{"formula": "an As dangling bond (backed by one As, one Ga and one In) with added Br near the interface of Al2O3 on As-terminated In0.5Ga0.5As(001)", "case": "0.9 Å into the In0.5Ga0.5As from interface 1, the upper As-terminated (001) face of In0.5Ga0.5As against Al2O3", "xc": "DFT-HSE06", "remark": "one site in one model; the site was built around H, so may be tight; a lower structure may be missing; the passivant also bonds to other atoms; not checked against measurements", "passivation energy referenced to molecular Br2 (negative = exothermic, E_F at mid-gap of In0.5Ga0.5As) [eV]": -0.77, "reaction energy of passivation by HBr with 1/2 H2 released (negative if exothermic), E_F at mid-gap of In0.5Ga0.5As [eV]": -0.23}